At the r2SCAN level, an O atom (neighbours Zn at 1.92 Å (which has 4 O), In at 2.06 Å (5 O), In at 2.18 Å (6 O); 2.48 Å from the defect) at interstitial H (charge 0; as H on metal; nearest metals Zn at 1.7 Å, Zn at 1.8 Å, In at 2.4 Å, Zn at 2.5 Å and In at 3.2 Å) in amorphous InGaZnO4 (a-InGaZnO4) (remark: a learned potential made the glass; this form is never the stable one in HSE06) shows an isotropic ¹⁷O hyperfine coupling of -19.9 MHz, a principal ¹⁷O hyperfine value (smallest in size) of -1.0 MHz, a principal ¹⁷O hyperfine value (middle in size) of -1.6 MHz and a principal ¹⁷O hyperfine value (largest in size) of -57.1 MHz.